First-principles data

Q: What does PBEsol on HSE06 geometries give for O at an interstitial site (Oᵢ) in 4H-silicon carbide (4H polytype, charge +1, spin 1/2, about Cs symmetry, nucleus: Si with 4 C at 1.81 to 1.87 Å, 1.81 Å from the atom with the most spin, mean of 2 alike) (remark: the isotropic part lacks core polarization)?
A: The isotropic ²⁹Si hyperfine parameter A_iso is 25.0 MHz and the axial spin-dipolar term b of the ²⁹Si A-tensor (A∥ = a_iso + 2b) is 1.02 MHz.